Simulation summary

* wurtzite GaAs (P63mc): r²SCAN excess energy of the non-polar reference phase over the polar crystal 388 meV atom⁻¹
* NiHf$_{2}$S$_{4}$ (Cm): r²SCAN excess energy of the non-polar reference phase over the polar crystal 183 meV atom⁻¹
* 2H-InAs: r2SCAN+rVV10 excess energy of the non-polar reference phase over the polar crystal 255 meV atom⁻¹
* CoPS (Pca2$_{1}$): r²SCAN excess energy of the non-polar reference phase over the polar crystal 439 meV atom⁻¹
* GaSi$_{3}$C$_{3}$N (Pm): r²SCAN excess energy of the non-polar reference phase over the polar crystal 876 meV atom⁻¹
* MgNb$_{4}$O$_{10}$ (P1): r²SCAN excess energy of the non-polar reference phase over the polar crystal 105 meV atom⁻¹
* Ag3SbS4 (Pmn21): r²SCAN excess energy of the non-polar reference phase over the polar crystal 55.6 meV atom⁻¹
* LiNbO$_{2}$ (R3m): r²SCAN excess energy of the non-polar reference phase over the polar crystal 201 meV atom⁻¹
* ordered Mg$_{0.5}$Zn$_{0.5}$Te (Pmn2$_{1}$): r2SCAN+rVV10 excess energy of the non-polar reference phase over the polar crystal 157 meV atom⁻¹
* Ag$_{2}$Mo$_{3}$Te$_{3}$O$_{16}$ (C2): r²SCAN excess energy of the non-polar reference phase over the polar crystal 430 meV atom⁻¹
* Ca3P4 (Fdd2): r²SCAN excess energy of the non-polar reference phase over the polar crystal 211 meV atom⁻¹
* Ba$_{2}$InSbSe$_{5}$ (Cmc2$_{1}$): r2SCAN+rVV10 excess energy of the non-polar reference phase over the polar crystal 101 meV atom⁻¹
* C5H6AgN3O2 (Fdd2): r2SCAN+rVV10 excess energy of the non-polar reference phase over the polar crystal 518 meV atom⁻¹
* Ba$_{2}$LuInSe$_{5}$ (Cmc2$_{1}$): r2SCAN+rVV10 excess energy of the non-polar reference phase over the polar crystal 85.5 meV atom⁻¹
* Zn$_{2}$Ni$_{3}$O$_{8}$ (P6$_{3}$mc): r2SCAN+U excess energy of the non-polar reference phase over the polar crystal 504 meV atom⁻¹
* SrO$_{3}$ (Aea2): r²SCAN excess energy of the non-polar reference phase over the polar crystal 766 meV atom⁻¹